## ScZr<sub>2</sub>Zn<sub>6</sub> (10-10) [P6/mmm], 19.2 Å thick film
DFT-PBEsol results
surface energy: 1.84 J/m2

## Sr<sub>8</sub>Ca (100) [I4/mmm], 12.4 Å thick film
r2SCAN+rVV10 results
work function: 2.67 eV

## V<sub>2</sub>MoO<sub>6</sub> [P4<sub>2</sub>/mnm]
DFT-r2SCAN results
density of states within about 0.4 eV of the Fermi level: 0.629 states/eV per atom

## Sc<sub>2</sub>ZnN (001) [Cmcm], 8.8 Å thick film
DFT-PBEsol results
density of states within about 0.2 eV of the Fermi level: 0.694 states/eV per atom